Computed values

PBEsol run on spinel silicon nitride (remark: doubtful: it includes the strain energy of another functional's geometry) finished: relative energy vs. the P63/m polymorph = 14.67 meV per atom